compound, space group, theory, remark, formation enthalpy [eV per atom]
orthorhombic MgCo2O3, Cmc21, r²SCAN, doubtful: it includes the strain energy of another functional's geometry, -1.64
K2PbSnICl5, Pmmm, DFT-LDA, doubtful: it includes the strain energy of another functional's geometry, -1.38
monoclinic Ge2In2STe4, Cm, r²SCAN, -, -0.19
monoclinic TiMoCN, Cm, SevenNet-0 (machine-learned potential), -, -0.55